{"compound": "Ti4GeSi3", "space_group": "P21/m", "system": "(012) surface", "method": "r2SCAN meta-GGA", "surface energy [J/m²]": 1.7}
{"compound": "Mo₃O₇F₂", "space_group": "No. 38", "system": "wavelength: 555, thickness: 200", "method": "r²SCAN, for the best-conducting or the mean polarisation", "energy of the lowest plasmon for the best-conducting or the mean polarisation [eV]": 1.94}